| Formula | System | Functional | Remark | Result |
|---|---|---|---|---|
| gaseous pentakis(dimethylamido)tantalum (Ta(NMe2)5) | N atom (bonded to 2 C and Ta; N-C 1.44 to 1.45 Å, N-Ta 2.03 Å; one of 4 alike), isolated molecule | HSE06 ΔSCF on r²SCAN+rVV10 geometries | its lab check passed, but lacked some of these elements | binding energy Eb of the nitrogen 1s level with respect to the vacuum level on a scale anchored to one measured peak 402.80 eV; N 1s XPS peak shift in binding energy, referenced to N with 3 bonded H neighbours in NH₃ vapour -2.72 eV |
| bare rutile SnO2(110) | ordered monolayer of the thiol C4H10S (R-SH → RS* + H*, R = butyl, H* on a surface anion) | optB88-vdW on rev-vdW-DF2 geometries | not checked against measurements; sensitive to the slab's thickness; a small difference, which magnifies errors; at one density or more, the slab's gap closes, so charge may pass between its sides | ΔE_rxn per additional molecule for a coverage change from 3.11 to 4.66 nm⁻² (exothermic if negative) -0.7 eV |
| pseudomorphic Pb on monolayer WS2 | 3 monolayers | r²SCAN+rVV10 | - | work function (WF) 4.05 eV; shortest interfacial bond length to substrate S 3.70 Å; mean Bader charge per first-layer atom 0.06 e; magnitude of the topmost atomic layer's Hirshfeld magnetic moment per atom (spin only) 0.00 μ_B |
| bond scission of adsorbed CCO that gives C2* and O* on iridium (211) | - | rev-vdW-DF2 | - | breaking C-O bond distance at the TS 2.04 Å; TS imaginary mode frequency with a frozen slab (absolute value) 421 1/cm; transition-state net Bader charge of the adsorbate -1.11 e; ΔZPE‡ (forward) -0.06 eV |